With the learned potential PET-MAD (on structures that it relaxed and DFT didn't), we obtain for layered antiperovskite Li7O2Br3 in I4/mmm (ion: Li, by: vacancy) a vacancy-mediated Li migration barrier (MLIP) of 0.31 eV and an activation energy for lithium migration in all three dimensions by the vacancy mechanism, from a machine-learned interatomic potential of 0.94 eV.